Computed values

crystal	symmetry	system	method	remark	defect formation energy [eV]
Ni2CuAl3	No. 11	O_{i} (q = 0) center, 24-atom cell, from the pure elements	GGA-PBEsol	-	-0.9
MgAu5Cu4	No. 123	Cu_{Mg} (q = 0) center, 40-atom cell, from the pure elements	GGA-PBEsol	-	1.1
ordered Hf0.5Zr1.5SnN	No. 156	V_{N} (q = 0) center (next to 3 Hf and 3 Zr), 32-atom cell, from the pure elements	GGA-PBEsol	doubtful	3.9
Hf3GaN	Cmcm	neutral H interstitial, 30-atom cell, from the pure elements	r²SCAN	-	-0.6
LaRuPd2Al4	R-3m	neutral Al-on-La antisite, 32-atom cell, from the pure elements	DFT-LDA	doubtful: it includes the strain energy of another functional's geometry	3.1
LaCoN3	No. 2	V_{Co} (q = 0) center, 30-atom cell, from the pure elements	mBEEF	doubtful: it includes the strain energy of another functional's geometry	1.2
Pd5Ag	P4/mmm	neutral O interstitial, 54-atom cell, Pd-rich	MACE-MPA-0 (machine-learned potential)	-	0.9
Cr4SnSe8	No. 166	V_{Se} (q = 0) center (site 1 of 2), 26-atom cell, from the pure elements	MACE-MPA-0 (machine-learned potential)	-	1.4
TiNb2WC2	Pm	neutral Ti interstitial, 24-atom cell, from the pure elements	r²SCAN	-	5.1
Mg5In	Cmmm	neutral Mg vacancy (site 3 of 3), 36-atom cell, In-rich	DFT-LDA	doubtful: it includes the strain energy of another functional's geometry	0.8
AlB6N7	No. 5	V_{Al} (q = 0) center, 56-atom cell, from the pure elements	r2SCAN+D3(BJ)	-	6.8
InGaAl5P7	R3m	neutral Al vacancy (site 4 of 5), 42-atom cell, from the pure elements	BEEF-vdW	doubtful: it includes the strain energy of another functional's geometry	4.9
Sr2Mg4SnGe3	P-4m2	neutral Ge vacancy (5-fold site), 30-atom cell, from the pure elements	optB86b-vdW	doubtful: it includes the strain energy of another functional's geometry	2.1
CdZn2S3	Imm2	neutral Zn-on-Cd antisite, 30-atom cell, from the pure elements	GGA-PBEsol	-	-0.3
In3GaPSb3	P1	neutral In interstitial, 32-atom cell, from the pure elements	DFT-LDA	doubtful: it includes the strain energy of another functional's geometry	1.4
Co2As2O7	No. 1	V_{As} (q = 0) center (site 1 of 2), 33-atom cell, from the pure elements	r²SCAN	not the ground state; doubtful: it includes the strain energy of another functional's geometry	6.3